Simulation summary

Ti2SSe3 (space group P21/m); rVV10; formation energy: -1.0 eV/atom
NbNi3Te4 (space group P-43m, cubic); r2SCAN meta-GGA; formation energy: -0.3 eV/atom
Cu2CrSe4 (space group Ama2, orthorhombic); r2SCAN+rVV10 (remark: doubtful: it includes the strain energy of another functional's geometry); formation energy: -0.2 eV/atom
TiTa2VC4 (space group R3m); PET-OMAD-S (machine-learned potential); formation energy: -0.7 eV/atom
RbMoTeO6 (space group P-31c, trigonal); DFT (PBEsol); formation energy: -1.7 eV/atom
Nb5Ga3C (space group P63/mcm, hexagonal); r2SCAN meta-GGA; formation energy: -0.5 eV/atom
LaRuC2 (space group Amm2, orthorhombic); MS1 (remark: doubtful: it includes the strain energy of another functional's geometry); formation energy: -0.1 eV/atom
Zn2CdTe3 (space group Cmc21); MACE-MPA-0+D3(BJ) (machine-learned potential); formation energy: -0.4 eV/atom
PbGe2SeTe2 (space group I4/mmm); PET-OMat-S (machine-learned potential); formation energy: -0.2 eV/atom
Sc3Mn2PtGe3 (space group Amm2, orthorhombic), FM ordering; DFT (PBEsol); formation energy: -0.8 eV/atom
MnGe7SeTe7 (space group Cm, monoclinic); PET-OMat-S (machine-learned potential); formation energy: -0.1 eV/atom
Na2Li2RhO4 (space group C2/m, monoclinic); HSE06 hybrid DFT (remark: doubtful: it includes the strain energy of another functional's geometry); formation energy: -1.5 eV/atom
CsInSe (space group P4/nmm, tetragonal); DFT-LDA; formation energy: -0.6 eV/atom
sodalite-type Sr4Al6O12S; DFT (PBEsol); formation energy: -3.0 eV/atom
CsRb3P2Cl10 (space group Pmm2); PET-MAD-S 1.6 (machine-learned potential); formation energy: -1.5 eV/atom
Hf3ZrC2Te2 (space group P3m1, trigonal); rSCAN (remark: doubtful: it includes the strain energy of another functional's geometry); formation energy: -1.0 eV/atom